At the r2SCAN+rVV10 level, OsInGa2 [P-421m] shows a density of 9.58 g/cm³, an energy above competing phases of -2 meV/atom and a cohesive energy of 4.53 eV/atom.

At the r²SCAN level, Sc3Pb2N2 [P-3m1] shows a density of 7.77 g/cm³, an energy above competing phases of 86 meV/atom, a cohesive energy of 5.21 eV/atom and a states at Fermi level of 0.22 per eV per atom.

At the r²SCAN level, the hafnium tin oxide Hf$_{3}$SnO$_{7}$ [#29] shows a bulk modulus of 88 GPa.

According to r2SCAN+rVV10, the (0001) surface of Ge2Te3 [P-31m] has a work function of 5.1 eV.

According to r²SCAN, intermetallic Ba$_{2}$LaYPd$_{4}$ [#6] has a bulk modulus of 48 GPa.

At the r²SCAN level, MgHgO2 [R-3m] shows a volume of 13 Å³ per atom.

According to r²SCAN, the (130) surface of Ca3La2Ge5 [Cmcm] has a surface energy of 0.7 J/m².

At the r²SCAN level, the helium interstitial in lanthanum zirconate (La$_{2}$Zr$_{2}$O$_{7}$) [#227] shows a binding energy of one added He atom of -0.90 eV, a volume that one added He atom takes up of 2.6 Å³ and a change of the cell's net moment with one He atom added of 0.00 μB.